Simulation summary

the gas-phase ion-pair formation e⁻ + SiH3(nPr) → SiH2(nPr)⁺ + H⁻ + e⁻; ωB97M-V//ωB97X-D3(BJ) (remark: not checked against measurements); thermochemical threshold E<sub>th</sub>(0 K): 9.98 eV
HfO<sub>2</sub>/N-incorporated SiO<sub>2</sub> on (001) silicon, O atom (bonded to 2 Si at 1.66 to 1.87 Å with an angle of 118°; 2.8 Å from the defect's centre; 1.3 Å into the amorphous SiO2 from the Si/SiO2 interface at the channel's upper face) at a Si dangling bond (backed by three Si) (charge -1; 0.5 Å into the Si from the Si/SiO2 interface at the channel's upper face) in a stack; r2SCAN ΔSCF on HSE06 geometries (remark: atoms' shifts narrowly missed their lab check; one small model of the interface); O 1s XPS chemical shift from the mean line inside the amorphous SiO<sub>2</sub> on the top face of the channel in the defect-free stack: -2.50 eV
a-SiOCN containing 11 at.% H (Si<sub>40</sub>O<sub>40</sub>N<sub>18</sub>C<sub>10</sub>H<sub>14</sub> cell), one H2O molecule, in the ring of 10 Si, 3 C, 2 N and 5 O atoms forming one cell's bottleneck, centered 2.29 Å from the closest atom of the undeformed glass, with a closest contact of 1.59 Å between H and O; rev-vdW-DF2 on r2SCAN+rVV10 geometries (remark: not checked against measurements; the glass is a bond-switching model; for the intact gas, which may also react with the glass); permeation energy barrier ΔE<sub>perm</sub> (top of the easiest pathway through the glass, with the free gas as zero): 0.27 eV; activation energy for diffusion, from the most stable site to the top of the easiest path through the glass: 0.97 eV
bare TiN(100), tricarbonyl(1,3-cyclohexadiene)ruthenium adsorbed on a full inhibitor layer of acetic acid (bound by AcOH → C2H3O2* + ½ H2; 5.6 per nm²), less one molecule per cell,, 1.78 nm² cell, gas at 10 Pa; transition-state theory on optB88-vdW//r2SCAN+rVV10 (remark: not checked against measurements; with estimated vibrations); common logarithm of the fraction of sites occupied by the intact molecule at equilibrium at 250 °C, disregarding reactions: -2.0